First-principles data

Crystal & Case & Method & Remark & Result \\
\hline
amorphous In-Zn-O with In:Zn = 1:5 & O atom (bonded to 4 Zn; 3.02 Å from the defect) at an O vacancy holding one H (charge -1; as H on metal; the missing O was bonded to 4 Zn; nearest metals Zn at 1.9 Å, Zn at 1.9 Å, Zn at 2.0 Å, Zn at 2.5 Å and In at 3.0 Å) & LAK on r2SCAN geometries & such values missed their lab check; a learned potential made the glass; it may ionize in a larger cell; metals trap two of the electrons, and in HSE06 such forms are almost never as stable as charge +1 & oxygen-17 quadrupolar coupling C_Q -1.09 MHz \\
a-InGaZnO (In:Ga:Zn = 4:1:1) & O atom (bonded to 4 In at 2.07 to 2.37 Å), defect-free, quenched sample 7 & r2SCAN with semicore states & such values missed their lab check; a learned potential made the glass & oxygen-17 quadrupolar coupling C_Q 3.01 MHz \\
amorphous In-Ga-O with In:Ga = 1:5 & O atom (bonded to 2 Ga; 3.60 Å from the defect) at an O vacancy (charge 0; the missing O was bonded to 1 In and 2 Ga; nearest metals In at 1.4 Å, Ga at 1.5 Å, Ga at 2.5 Å, In at 3.4 Å and Ga at 3.6 Å) & LAK on r2SCAN geometries & such values missed their lab check; a learned potential made the glass; the sign means little, as η is near 1 & oxygen-17 quadrupolar coupling C_Q -4.23 MHz \\
amorphous In-Ga oxide (In:Ga = 1:2) & O atom (bonded to 1 In and 2 Ga; 3.17 Å from the defect) at an O vacancy (charge 0; the missing O was bonded to 3 Ga; nearest metals Ga at 1.5 Å, In at 2.2 Å, Ga at 2.8 Å, Ga at 2.9 Å and Ga at 3.4 Å) & LAK on r2SCAN geometries & such values missed their lab check; a learned potential made the glass & oxygen-17 quadrupolar coupling C_Q 4.01 MHz \\
amorphous In-Zn-O with In:Zn = 2:1 & O atom (of a hydroxyl; neighbours In at 2.27 Å (which has 6 O), In at 2.31 Å (4 O), In at 2.32 Å (6 O); H at 0.983 Å; 0.98 Å from the defect) at interstitial H (charge -1; as a hydroxyl; nearest metals Zn at 2.4 Å, In at 2.6 Å, In at 2.7 Å, Zn at 2.8 Å and In at 2.9 Å) & HSE06 on r2SCAN geometries & such values missed their lab check; a learned potential made the glass; it may ionize in a larger cell; metals trap two of the electrons, and in HSE06 such forms are almost never as stable as charge +1; includes a lasting rearrangement of the glass & oxygen-17 quadrupolar coupling C_Q -4.99 MHz; η (EFG) 0.56 \\
amorphous In-Zn-O with In:Zn = 1:1 & O atom (bonded to 2 In and 1 Zn; to 3 In and 1 Zn without the defect; 3.70 Å from the defect) at an O vacancy with one H 3.6 Å away (charge -1; as H on metal; the missing O was bonded to 1 In and 3 Zn; the metals nearest to the vacant site are In at 2.0 Å, Zn at 2.1 Å, In at 2.4 Å, In at 2.6 Å and Zn at 3.1 Å) & LAK on r2SCAN geometries & such values missed their lab check; a learned potential made the glass; it may ionize in a larger cell; metals trap two of the electrons, and in HSE06 such forms are almost never as stable as charge +1; the sign means little, as η is near 1 & oxygen-17 quadrupolar coupling C_Q 4.09 MHz \\
a-InGaZnO (In:Ga:Zn = 2:1:1) & O atom (bonded to 1 In and 2 Ga; 3.60 Å from the defect) at an O vacancy with one H 3.4 Å away (charge -1; as H on metal; the missing O was bonded to 3 In and 1 Zn; the metals nearest to the vacant site are Ga at 1.6 Å, In at 1.7 Å, In at 2.4 Å, Zn at 3.0 Å and In at 3.6 Å) & LAK on r2SCAN geometries & such values missed their lab check; a learned potential made the glass; metals trap two of the electrons, and in HSE06 such forms are almost never as stable as charge +1 & oxygen-17 quadrupolar coupling C_Q 5.60 MHz \\
amorphous In-Zn-O with In:Zn = 5:1 & O atom (bonded to 4 In; 3.57 Å from the defect) at an O vacancy (charge +2; the missing O was bonded to 4 In; nearest metals In at 2.0 Å, In at 2.5 Å, In at 2.9 Å, In at 3.0 Å and Zn at 3.2 Å) & HSE06 on r2SCAN geometries & such values missed their lab check; a learned potential made the glass; includes a lasting rearrangement of the glass & oxygen-17 quadrupolar coupling C_Q 1.08 MHz \\
amorphous Ga-Zn oxide (Ga:Zn = 1:5) & O atom (bonded to 1 Ga and 3 Zn; 2.85 Å from the defect) at interstitial H (charge -1; as a hydroxyl; nearest metals Zn at 2.3 Å, Zn at 2.3 Å, Ga at 2.4 Å, Zn at 2.4 Å and Zn at 2.6 Å) & r²SCAN & such values missed their lab check; a learned potential made the glass; it may ionize in a larger cell; metals trap two of the electrons, and in HSE06 such forms are almost never as stable as charge +1 & oxygen-17 quadrupolar coupling C_Q 2.84 MHz; η (EFG) 0.89 \\
a-InGaZnO (In:Ga:Zn = 2:3:1) & O atom (bonded to 3 Ga at 1.87 to 1.91 Å), defect-free, quenched sample 5 & r2SCAN with semicore states & such values missed their lab check; a learned potential made the glass & oxygen-17 quadrupolar coupling C_Q 5.82 MHz \\
amorphous Ga-Zn oxide (Ga:Zn = 5:1) & O atom (bonded to 3 Ga; 2.80 Å from the defect) at interstitial H (charge -1; as a hydroxyl; nearest metals Ga at 2.4 Å, Ga at 2.5 Å, Ga at 2.5 Å, Ga at 2.7 Å and Ga at 2.9 Å) & HSE06 on r2SCAN geometries & such values missed their lab check; a learned potential made the glass; metals trap two of the electrons; includes a lasting rearrangement of the glass & oxygen-17 quadrupolar coupling C_Q 5.69 MHz \\
a-InGaZnO (In:Ga:Zn = 2:1:3) & O atom (bonded to 3 In and 1 Zn; 2.69 Å from the defect) at an O vacancy holding two H (charge +2; as one H on metal and a hydroxyl; the missing O was bonded to 4 In; nearest metals In at 2.2 Å, In at 2.2 Å, In at 2.5 Å, Zn at 3.0 Å and In at 3.1 Å) & HSE06 on r2SCAN geometries & such values missed their lab check; a learned potential made the glass; includes a lasting rearrangement of the glass & oxygen-17 quadrupolar coupling C_Q -1.91 MHz \\
amorphous In-Ga-O with In:Ga = 3:1 & O atom (bonded to 3 In; to 4 In without the defect; 3.48 Å from the defect) at an O vacancy (charge +2; the missing O was bonded to 2 In and 1 Ga; nearest metals In at 2.3 Å, Ga at 2.3 Å, In at 2.4 Å, Ga at 3.2 Å and In at 3.4 Å) & LAK on r2SCAN geometries & such values missed their lab check; a learned potential made the glass; includes a lasting rearrangement of the glass & oxygen-17 quadrupolar coupling C_Q 3.96 MHz \\
amorphous In-Ga-Zn oxide (In:Ga:Zn = 3:2:1) & O atom (bonded to 2 In and 2 Ga at 1.92 to 2.30 Å), defect-free, quenched sample 5 & LAK on r2SCAN geometries & such values missed their lab check; a learned potential made the glass & oxygen-17 quadrupolar coupling C_Q -1.45 MHz \\
a-InGaZnO (In:Ga:Zn = 3:1:1) & O atom (bonded to 4 In; 3.97 Å from the defect) at interstitial H (charge +1; as a hydroxyl; nearest metals Ga at 2.4 Å, Zn at 2.4 Å, Zn at 2.7 Å, In at 3.0 Å and In at 3.2 Å) & r²SCAN & such values missed their lab check; a learned potential made the glass & oxygen-17 quadrupolar coupling C_Q -2.00 MHz; η (EFG) 0.05 \\
a-InGaZnO (In:Ga:Zn = 1:2:1) & O atom (bonded to 1 In, 2 Ga and 1 Zn at 1.88 to 2.32 Å), defect-free, quenched sample 7 & LAK on r2SCAN geometries & such values missed their lab check; a learned potential made the glass & oxygen-17 quadrupolar coupling C_Q 3.08 MHz \\